Simulation summary

SmNpO4 (Fddd) | DFT-r2SCAN | ρ: 9.35 g/cc | energy relative to the most stable decomposition products: 5 meV per atom
Li9NS3 (Pm-3m) | DFT-r2SCAN | ρ: 1.74 g/cc | energy relative to the most stable decomposition products: 6 meV per atom | cohesive energy per atom: 3.32 eV per atom
B6Co20V3 (Fm-3m) | DFT-r2SCAN | ρ: 8.30 g/cc | energy relative to the most stable decomposition products: 65 meV per atom | cohesive energy per atom: 5.21 eV per atom | electronic density of states at the Fermi level N(EF): 0.79 per eV per atom
Zr2N (P42/mnm) | DFT-r2SCAN | ρ: 6.74 g/cc | energy relative to the most stable decomposition products: -34 meV per atom | cohesive energy per atom: 6.77 eV per atom | electronic density of states at the Fermi level N(EF): 0.43 per eV per atom
BCo3GeY (P6/mmm) | DFT-r2SCAN | ρ: 7.77 g/cc | energy relative to the most stable decomposition products: 26 meV per atom | cohesive energy per atom: 5.15 eV per atom | electronic density of states at the Fermi level N(EF): 0.32 per eV per atom
La5O12V2 (C2) | r²SCAN+U | ρ: 5.73 g/cc | energy relative to the most stable decomposition products: 26 meV per atom
Al3C4Y5 (P4/mbm) | DFT-r2SCAN | ρ: 4.56 g/cc | energy relative to the most stable decomposition products: 8 meV per atom | cohesive energy per atom: 5.68 eV per atom | electronic density of states at the Fermi level N(EF): 0.35 per eV per atom
Nb2Pt3 (I4/mmm) | DFT-r2SCAN | ρ: 15.99 g/cc | energy relative to the most stable decomposition products: 80 meV per atom | cohesive energy per atom: 6.65 eV per atom | electronic density of states at the Fermi level N(EF): 0.53 per eV per atom
CaAl2O4 (monocalcium aluminate) (P21/m) | r²SCAN+rVV10 | ρ: 3.66 g/cc | energy relative to the most stable decomposition products: -16 meV per atom | cohesive energy per atom: 6.40 eV per atom [lab value: CaAl2O4 (P21/c): density 2945 kg/m³ (X-ray)]
CuPt-type GaInP2 | r²SCAN+rVV10 | ρ: 4.50 g/cc | energy relative to the most stable decomposition products: 41 meV per atom | cohesive energy per atom: 3.59 eV per atom
Ag6Ge2Sr (P4/mmm) | DFT-r2SCAN | ρ: 8.23 g/cc | energy relative to the most stable decomposition products: 29 meV per atom | cohesive energy per atom: 3.15 eV per atom | electronic density of states at the Fermi level N(EF): 0.29 per eV per atom
NP2V5 (Pbam) | DFT (LDA) | ρ: 6.25 g/cc | energy relative to the most stable decomposition products: 4 meV per atom | electronic density of states at the Fermi level N(EF): 0.48 per eV per atom